{"formula": "thortveitite (Sc2Si2O7)", "sg": "C2/m", "case": "Mn substituting for Sc, 1 in 6", "xc": "vdW-DF-C09", "cell spin magnetic moment [μ_B]": 4, "maximum local spin moment [μ_B]": 3.596}
{"formula": "Cu2NiSiO5", "sg": "C2/m", "case": "point defect Ni_Cu (q = 0) (4-fold site), 36-atom supercell", "xc": "DFT-r2SCAN", "cell spin magnetic moment [μ_B]": 15, "maximum local spin moment [μ_B]": 1.699}
{"formula": "Ca2LaAgF8", "sg": "I4/mmm", "case": "point defect v_Ca (q = 0), 24-atom supercell", "xc": "PBEsol+SOC", "cell spin magnetic moment [μ_B]": 1.968, "maximum local spin moment [μ_B]": 0.553, "maximum absolute local orbital moment [μ_B]": 0.127}
{"formula": "ordered NaBr0.2I0.8", "sg": "I4/mmm", "case": "point defect Te_I (site 2 of 2), substitution level 1/12", "xc": "GAM", "cell spin magnetic moment [μ_B]": 1, "maximum local spin moment [μ_B]": 0.392}
{"formula": "ZnGaAlS4", "sg": "I-4", "case": "point defect Tl_Zn, substitution level 1/5", "xc": "SCAN+rVV10", "cell spin magnetic moment [μ_B]": 0.999, "maximum local spin moment [μ_B]": 0.236}
{"formula": "Li2CuAsS4", "sg": "I-42m", "case": "Sb substituting for S, 1 in 20", "xc": "vdW-DF2", "cell spin magnetic moment [μ_B]": 0.997, "maximum local spin moment [μ_B]": 0.273}
{"formula": "wurtzite GaP", "sg": "P63mc", "case": "Ti substituting for Ga, 1 in 18", "xc": "DFT-PBEsol", "cell spin magnetic moment [μ_B]": 1, "maximum local spin moment [μ_B]": 0.643}
{"formula": "SrBiFeTiO6", "sg": "R3", "case": "point defect Se_O (next to 1 Fe and 1 Ti), substitution level 1/24", "xc": "DFT-PBEsol", "remark": "not the ground state", "cell spin magnetic moment [μ_B]": 20, "maximum local spin moment [μ_B]": 3.703}
{"formula": "ordered ZnSe0.75Te0.25", "sg": "Amm2", "case": "point defect v_Zn (q = 0) (next to 3 Se and 1 Te), 32-atom supercell", "xc": "DFT-r2SCAN", "remark": "doubtful: the moment doesn't fit the electron count, so bands are partly filled on this k-mesh", "cell spin magnetic moment [μ_B]": 1.115, "maximum local spin moment [μ_B]": 0.255}
{"formula": "M-yttrium tantalate", "sg": "C2/c", "case": "point defect Pd_Y, substitution level 1/4", "xc": "DFT-r2SCAN", "cell spin magnetic moment [μ_B]": 1, "maximum local spin moment [μ_B]": 0.652}
{"formula": "La4GeBiTe2", "sg": "P2/m", "case": "point defect Gd_La (next to 1 Bi, 2 Ge and 3 Te), substitution level 1/16", "xc": "DFT-HSE06", "cell spin magnetic moment [μ_B]": 7.067, "maximum local spin moment [μ_B]": 6.928}
{"formula": "ordered K0.5Na0.5PbBr3", "sg": "R3", "case": "point defect v_Pb (q = 0) (site 2 of 2), 30-atom supercell", "xc": "DFT-PBEsol", "remark": "doubtful", "cell spin magnetic moment [μ_B]": 0.186, "maximum local spin moment [μ_B]": 0.035}
{"formula": "weberite (Na2MgAlF7)", "case": "point defect v_F (q = 0) (next to 1 Al and 1 Mg), 44-atom supercell", "xc": "optPBE-vdW", "cell spin magnetic moment [μ_B]": 1.001, "maximum local spin moment [μ_B]": 0.089}
{"formula": "ScAlO3 perovskite", "sg": "Pnma", "case": "Sn substituting for Sc, 1 in 8", "xc": "DFT-PBEsol", "cell spin magnetic moment [μ_B]": 1, "maximum local spin moment [μ_B]": 0.210}
{"formula": "magnesium orthogermanate", "sg": "Fd-3m", "case": "point defect Ag_Mg, substitution level 1/16", "xc": "TM", "cell spin magnetic moment [μ_B]": 0.999, "maximum local spin moment [μ_B]": 0.415}
{"formula": "CuTiO3", "sg": "P-1", "case": "neutral Ti-on-Cu antisite, 30-atom cell", "xc": "r2SCAN+rVV10", "cell spin magnetic moment [μ_B]": 0.972, "maximum local spin moment [μ_B]": 0.501}
{"formula": "Na3Sr2CaSb2Bi", "sg": "Amm2", "case": "point defect v_Bi (q = 0), 36-atom supercell", "xc": "DFT (LDA)", "remark": "doubtful", "cell spin magnetic moment [μ_B]": 0.153, "maximum local spin moment [μ_B]": 0.016}
{"formula": "ilmenite NiTiO3", "sg": "R-3", "case": "Hf substituting for Ti, 1 in 8", "xc": "DFT-r2SCAN", "remark": "not the ground state", "cell spin magnetic moment [μ_B]": 16, "maximum local spin moment [μ_B]": 1.662}
{"formula": "LiFeO3", "sg": "R-3", "case": "point defect Mn_Fe, substitution level 1/8", "xc": "DFT-r2SCAN", "cell spin magnetic moment [μ_B]": 0.999, "maximum local spin moment [μ_B]": 2.460}
{"formula": "gadolinium pyrosilicate", "sg": "C2/m", "case": "point defect v_O (q = 0) (site 3 of 3), 33-atom supercell", "xc": "PBEsol+U", "cell spin magnetic moment [μ_B]": 42, "maximum local spin moment [μ_B]": 6.852}
{"formula": "CsLiSeO4", "sg": "F-43m", "case": "point defect v_Li (q = 0), 56-atom supercell", "xc": "DFT-PBEsol", "cell spin magnetic moment [μ_B]": 0.999, "maximum local spin moment [μ_B]": 0.056}
{"formula": "Ba7F12Cl2", "sg": "P-6", "case": "Se substituting for Cl (18-fold site), 1 in 4", "xc": "DFT-r2SCAN", "cell spin magnetic moment [μ_B]": 1}
{"formula": "RbNaZnS2", "sg": "C2/c", "case": "point defect Cu_Zn, substitution level 1/6", "xc": "r2SCAN+D4", "cell spin magnetic moment [μ_B]": 1, "maximum local spin moment [μ_B]": 0.428}
{"formula": "Ta2Pd9Ni", "sg": "P4/mmm", "case": "point defect v_Ni (q = 0), 48-atom supercell", "xc": "DFT-r2SCAN", "remark": "doubtful", "cell spin magnetic moment [μ_B]": 4.725}